Calculated properties

hydroxylated β-Ga₂O₃(010) (5.8 terminal OH/nm², 5.8 bridging OH/nm²), surface Ga atom (bonded to 4 O, and to O of the adsorbate; 1.9 Å below the adsorbate-free surface's top heavy atom) beside the adsorbed product of the step OH* + H2O2 → OOH* + H2O, 0.73 nm⁻² coverage | PBEsol ΔSCF on r2SCAN+rVV10 geometries (remark: its lab check passed, but had no case like this; the product may have lower forms) | core-level Ga 2p3/2 binding-energy shift (relative to the substrate's own line): 0.04 eV